DFT results

free-standing (011) slab of monoclinic (P21/c) ZrO₂ with 8 cation layers, 1 HCl(ads) per side per cell, cell area 38 Å²; r2SCAN+rVV10 (remark: not checked against measurements); average bond length d_avg in cation layer 1 from the surface (mean of both sides of the slab): 2.146 Å; average bond length d_avg in cation layer 2 from the surface (mean of both sides of the slab): 2.140 Å; average bond length d_avg in cation layer 3 from the surface (mean of both sides of the slab): 2.140 Å; average bond length d_avg in cation layer 4 from the surface (mean of both sides of the slab): 2.140 Å